Computed values

Compound  Symmetry  System  Theory  Result
orthorhombic NbO8Ti3  #25  (010) biaxial strain, ε = +2.4%  DFT-PBE  total energy per atom referenced to zero strain 10.93 meV atom⁻¹; half-trace of the in-plane stress tensor (compression negative) 4.196 GPa
fcc Sn  -  -  GFN1-xTB (tight binding)  total energy with respect to the diamond structure -1228 meV atom⁻¹